When 3L-MoS2 in the AbA-BcB-AbA configuration (stacking listed bottom to top, anions in uppercase) is calculated with rev-vdW-DF2 (remark: not checked against measurements), the valence band maximum with respect to the top-surface vacuum level is -5.548 eV and the vacuum-aligned CBM (top-side vacuum reference) is -4.480 eV.